DFT results

compound	case	functional	WBI(Cr–O_alcohol)	Cr–N(amine) Wiberg bond index	smallest WBI between Cr and a coordinated water molecule	highest Wiberg bond index (WBI) between Cr and a coordinated water molecule
aqueous [Cr(C2H6NO)(H2O)4]²⁺ ion	octahedral, quartet, ligand bound by 1 alcohol O and 1 amine N; ligand, in any protonation state: ethanolamine	ωB97M-V/SMD//B3LYP-D4 with no outer waters	0.70	0.42	0.25	0.32